Relaxed structures from a DFT study of the step O-H* + MoO2Cl2 → O-MoO2Cl* + HCl on 4H-SiC(0001), with one OH on each top Si atom

They can include metastable forms, forms that only their symmetry keeps from distorting, and reference structures, such as a clean host or a free molecule. Many lattices were held, and may come from another functional. Learned potentials proposed many of the starting structures, and made any amorphous part.

A slab (48 C, 1 Cl, 23 H, 1 Mo, 14 O and 48 Si atoms), relaxed in r2SCAN+rVV10 with the first 36 atoms held:
135
Lattice="10.6518 0 0 -5.3259 9.2248 0 0 0 23" pbc="T T F"
H 0 0 4.75
H 5.326 0 4.75
H 2.663 1.538 4.75
H 7.989 1.538 4.75
H 0 3.075 4.75
H 5.326 3.075 4.75
H -2.663 4.613 4.75
H 2.663 4.613 4.75
H 0 6.15 4.75
H 5.326 6.15 4.75
H -2.663 7.688 4.75
H 2.663 7.688 4.75
C 0 0 5.848
C 5.326 0 5.848
C 2.663 1.537 5.848
C 7.989 1.537 5.848
C 0 3.075 5.848
C 5.326 3.075 5.848
C -2.663 4.612 5.848
C 2.663 4.612 5.848
C 0 6.15 5.848
C 5.326 6.15 5.848
C -2.663 7.687 5.848
C 2.663 7.687 5.848
Si 3.551 0 6.479
Si 8.877 0 6.479
Si 0.888 1.537 6.479
Si 6.214 1.537 6.479
Si -1.775 3.075 6.479
Si 3.551 3.075 6.479
Si 0.888 4.612 6.479
Si 6.213 4.612 6.479
Si -1.775 6.15 6.479
Si 3.551 6.15 6.479
Si -4.438 7.687 6.479
Si 0.888 7.687 6.479
C 3.55 0.001 8.366
C 8.877 0.001 8.367
C 0.888 1.537 8.367
C 6.213 1.537 8.366
C -1.775 3.076 8.366
C 3.551 3.075 8.368
C 0.889 4.613 8.366
C 6.214 4.611 8.367
C -1.775 6.151 8.368
C 3.552 6.151 8.366
C -4.438 7.687 8.367
C 0.888 7.687 8.366
Si 0.001 -0.001 8.996
Si 5.326 -0.001 8.995
Si 2.662 1.537 8.997
Si 7.989 1.539 8.994
Si 0.001 3.076 8.994
Si 5.327 3.075 8.998
Si -2.662 4.613 8.997
Si 2.664 4.614 8.997
Si 0.001 6.149 8.997
Si 5.327 6.148 8.996
Si -2.664 7.689 8.997
Si 2.663 7.688 8.994
C 2.662 1.538 10.88
C 7.989 1.541 10.876
C 0.003 3.076 10.875
C 5.327 3.073 10.882
C -2.661 4.613 10.881
C 2.666 4.617 10.881
C 0.001 6.148 10.881
C 5.328 6.146 10.879
C -2.665 7.691 10.88
C 2.663 7.689 10.876
C 0 9.222 10.877
C 5.326 9.223 10.88
Si 1.773 0.003 11.522
Si 7.101 0.003 11.506
Si -0.886 1.54 11.505
Si 4.437 1.534 11.513
Si 1.779 3.08 11.514
Si 7.103 3.077 11.516
Si -0.885 4.609 11.517
Si 4.441 4.608 11.52
Si -3.548 6.152 11.514
Si 1.777 6.155 11.516
Si -0.89 7.683 11.512
Si 4.439 7.681 11.508
C 1.772 0.008 13.424
C 7.107 0.008 13.398
C -0.883 1.541 13.391
C 4.441 1.526 13.399
C 1.786 3.088 13.399
C 7.111 3.079 13.414
C -0.878 4.604 13.41
C 4.449 4.601 13.415
C -3.542 6.154 13.402
C 1.784 6.164 13.412
C -0.888 7.676 13.399
C 4.443 7.672 13.397
Si 8.006 1.542 13.994
Si 2.675 1.553 14.023
Si 0.022 3.068 14.018
Si 5.339 3.055 14.023
Si -2.645 4.621 14.021
Si 2.68 4.624 14.024
Si 0.012 6.142 14.017
Si 5.346 6.137 14.016
Si -2.654 7.692 14.021
Si 2.68 7.701 14
Si 0.003 9.211 14.005
Si 5.313 9.221 14.002
O 0.117 9.163 15.64
O 5.213 9.207 15.625
O 8.128 1.515 15.666
O 2.803 1.619 15.666
O 0.224 3.032 15.651
O 5.482 2.989 15.665
O -2.515 4.643 15.665
O 2.803 4.689 15.666
O 0.155 6.109 15.662
O 5.522 6.122 15.657
O -2.512 7.705 15.665
O 2.781 7.781 15.678
H 7.3 1.748 16.125
H 2.007 1.958 16.108
H 4.676 2.703 16.122
H 7.307 4.83 16.13
H 1.967 4.875 16.119
H -0.671 5.92 16.132
H 1.908 7.801 16.114
H -0.691 8.922 16.115
H -0.516 2.847 16.246
H 4.727 5.963 16.186
H -3.34 7.677 16.166
Mo 9.429 0.009 17.187
O -0.62 1.409 17.918
O 4.786 7.948 18.032
Cl 1.99 9.217 18.18

A slab (48 C, 1 Cl, 23 H, 1 Mo, 14 O and 48 Si atoms), relaxed in rev-vdW-DF2 with the first 36 atoms held:
135
Lattice="10.6518 0 0 -5.3259 9.2248 0 0 0 23" pbc="T T F"
H 0 0 4.75
H 5.326 0 4.75
H 2.663 1.538 4.75
H 7.989 1.538 4.75
H 0 3.075 4.75
H 5.326 3.075 4.75
H -2.663 4.613 4.75
H 2.663 4.613 4.75
H 0 6.15 4.75
H 5.326 6.15 4.75
H -2.663 7.688 4.75
H 2.663 7.688 4.75
C 0 0 5.848
C 5.326 0 5.848
C 2.663 1.537 5.848
C 7.989 1.537 5.848
C 0 3.075 5.848
C 5.326 3.075 5.848
C -2.663 4.612 5.848
C 2.663 4.612 5.848
C 0 6.15 5.848
C 5.326 6.15 5.848
C -2.663 7.687 5.848
C 2.663 7.687 5.848
Si 3.551 0 6.479
Si 8.877 0 6.479
Si 0.888 1.537 6.479
Si 6.214 1.537 6.479
Si -1.775 3.075 6.479
Si 3.551 3.075 6.479
Si 0.888 4.612 6.479
Si 6.213 4.612 6.479
Si -1.775 6.15 6.479
Si 3.551 6.15 6.479
Si -4.438 7.687 6.479
Si 0.888 7.687 6.479
C 3.55 0.001 8.374
C 8.877 0.001 8.375
C 0.887 1.537 8.374
C 6.213 1.537 8.374
C -1.775 3.076 8.374
C 3.551 3.075 8.376
C 0.889 4.612 8.374
C 6.214 4.611 8.375
C -1.775 6.151 8.376
C 3.551 6.151 8.374
C 0.887 7.686 8.374
C 6.213 7.686 8.375
Si 2.662 1.538 9.012
Si 7.988 1.539 9.009
Si 0.001 3.075 9.009
Si 5.326 3.074 9.012
Si -2.663 4.613 9.012
Si 2.664 4.614 9.012
Si 0.001 6.148 9.012
Si 5.326 6.148 9.012
Si -2.664 7.689 9.012
Si 2.663 7.688 9.009
Si -5.326 9.223 9.011
Si -0.001 9.223 9.01
C 2.661 1.539 10.903
C 7.988 1.542 10.899
C 0.003 3.074 10.898
C 5.327 3.071 10.904
C -2.662 4.615 10.904
C 2.665 4.618 10.904
C 0.001 6.146 10.903
C 5.327 6.144 10.902
C -2.665 7.692 10.902
C 2.663 7.69 10.899
C -0.001 9.22 10.899
C 5.325 9.221 10.904
Si 7.101 0.004 11.534
Si -0.887 1.539 11.534
Si 4.437 1.532 11.542
Si 1.778 3.081 11.543
Si 7.102 3.079 11.545
Si -0.886 4.607 11.545
Si 4.44 4.606 11.549
Si -3.549 6.154 11.544
Si 1.776 6.156 11.545
Si -0.89 7.681 11.54
Si 4.438 7.679 11.539
Si 1.773 0.004 11.55
C 7.106 0.011 13.434
C -0.884 1.538 13.429
C 4.441 1.521 13.436
C 1.786 3.092 13.436
C -0.879 4.599 13.447
C -3.543 6.159 13.441
C 1.782 6.168 13.449
C -0.888 7.671 13.435
C 4.443 7.668 13.439
C 1.771 0.012 13.46
C 7.11 3.084 13.451
C 4.449 4.596 13.452
Si 8.004 1.546 14.038
Si 2.678 7.707 14.047
Si 0.003 9.205 14.047
Si 5.312 9.218 14.048
Si 2.674 1.557 14.067
Si 5.339 3.049 14.068
Si 0.022 3.064 14.064
Si -2.645 4.626 14.066
Si 2.68 4.629 14.068
Si 0.011 6.137 14.061
Si 5.345 6.131 14.062
Si -2.654 7.699 14.064
O 8.127 1.538 15.723
O 2.804 1.637 15.725
O 0.24 3.025 15.71
O 5.485 2.959 15.725
O -2.512 4.67 15.725
O 2.808 4.716 15.724
O 0.151 6.083 15.721
O 5.519 6.09 15.717
O -2.498 7.738 15.723
O 2.763 7.806 15.74
O 0.116 9.13 15.698
O 5.221 9.193 15.685
H -0.699 8.82 16.149
H 7.299 1.826 16.176
H 2.009 2.029 16.151
H 4.674 2.626 16.168
H 7.312 4.943 16.176
H 1.969 4.965 16.167
H -0.676 5.815 16.177
H 4.716 5.857 16.227
H -3.326 7.833 16.234
H 1.87 7.901 16.155
H -0.489 2.789 16.321
Mo 9.428 0.005 17.255
O -0.623 1.432 17.968
O 4.803 7.954 18.123
Cl 1.99 9.217 18.258

A slab (48 C, 1 Cl, 23 H, 1 Mo, 14 O and 48 Si atoms), relaxed in PBEsol with the first 36 atoms held:
135
Lattice="10.6518 0 0 -5.3259 9.2248 0 0 0 23" pbc="T T F"
H 0 0 4.75
H 5.326 0 4.75
H 2.663 1.538 4.75
H 7.989 1.538 4.75
H 0 3.075 4.75
H 5.326 3.075 4.75
H -2.663 4.613 4.75
H 2.663 4.613 4.75
H 0 6.15 4.75
H 5.326 6.15 4.75
H -2.663 7.688 4.75
H 2.663 7.688 4.75
C 0 0 5.848
C 5.326 0 5.848
C 2.663 1.537 5.848
C 7.989 1.537 5.848
C 0 3.075 5.848
C 5.326 3.075 5.848
C -2.663 4.612 5.848
C 2.663 4.612 5.848
C 0 6.15 5.848
C 5.326 6.15 5.848
C -2.663 7.687 5.848
C 2.663 7.687 5.848
Si 3.551 0 6.479
Si 8.877 0 6.479
Si 0.888 1.537 6.479
Si 6.214 1.537 6.479
Si -1.775 3.075 6.479
Si 3.551 3.075 6.479
Si 0.888 4.612 6.479
Si 6.213 4.612 6.479
Si -1.775 6.15 6.479
Si 3.551 6.15 6.479
Si -4.438 7.687 6.479
Si 0.888 7.687 6.479
C 3.55 0.001 8.367
C 8.876 0.002 8.369
C 0.887 1.536 8.368
C 6.213 1.536 8.368
C -1.775 3.077 8.368
C 3.55 3.076 8.37
C 0.889 4.611 8.367
C 6.214 4.611 8.369
C -1.775 6.151 8.37
C 3.552 6.151 8.368
C 0.888 7.685 8.368
C 6.213 7.686 8.369
Si 2.662 1.538 9.001
Si 7.989 1.541 8.998
Si 0.001 3.074 8.998
Si 5.326 3.073 9.001
Si -2.662 4.614 9.002
Si 2.664 4.615 9.001
Si 0.001 6.147 9.001
Si 5.326 6.147 9.001
Si -2.665 7.69 9.001
Si 2.663 7.688 8.998
Si -0.001 9.222 8.997
Si 5.326 9.223 9.002
C 2.661 1.54 10.887
C 7.989 1.544 10.883
C 0.003 3.073 10.881
C 5.327 3.069 10.887
C -2.661 4.617 10.889
C 2.665 4.62 10.888
C 0.001 6.142 10.887
C 5.327 6.143 10.888
C -2.666 7.694 10.886
C 2.663 7.691 10.882
C -0.001 9.218 10.88
C 5.324 9.22 10.89
Si 1.772 0.006 11.531
Si 7.101 0.005 11.51
Si -0.886 1.539 11.516
Si 4.437 1.529 11.519
Si 1.778 3.084 11.521
Si 7.101 3.082 11.525
Si -0.885 4.603 11.528
Si 4.44 4.604 11.528
Si -3.549 6.157 11.524
Si 1.776 6.159 11.526
Si -0.89 7.678 11.517
Si 4.437 7.677 11.522
C 1.769 0.019 13.437
C 7.106 0.016 13.399
C -0.884 1.535 13.407
C 4.443 1.513 13.408
C 1.788 3.098 13.407
C 7.109 3.092 13.426
C -0.877 4.588 13.424
C 4.449 4.59 13.423
C -3.541 6.167 13.417
C 1.783 6.176 13.427
C -0.887 7.663 13.404
C 4.442 7.662 13.419
Si 2.678 1.565 14.033
Si 8.001 1.552 14
Si 5.338 3.042 14.036
Si 0.027 3.055 14.045
Si -2.645 4.634 14.036
Si 2.681 4.636 14.035
Si 0.01 6.128 14.031
Si 5.346 6.123 14.033
Si -2.651 7.707 14.03
Si 2.677 7.717 14.022
Si 0.007 9.195 14.009
Si 5.309 9.215 14.019
O 8.104 1.551 15.676
O 2.798 1.68 15.685
O 5.461 2.92 15.687
O 0.272 3.002 15.68
O -2.527 4.716 15.69
O 2.802 4.753 15.686
O 0.125 6.044 15.686
O 5.497 6.043 15.684
O -2.487 7.781 15.684
O 2.73 7.867 15.711
O 0.118 9.076 15.658
O 5.21 9.175 15.653
H 7.279 1.871 16.117
H 2.006 2.139 16.058
H 4.642 2.545 16.088
H 1.963 5.06 16.099
H 7.3 5.061 16.103
H -0.697 5.687 16.097
H 4.689 5.717 16.14
H 1.824 8.078 16.071
H -0.694 8.696 16.066
H -3.295 8.021 16.18
H -0.377 2.651 16.339
Mo 9.394 0.059 17.193
O -0.669 1.531 17.815
O 4.777 8.084 18.139
Cl 7.306 0.062 18.2
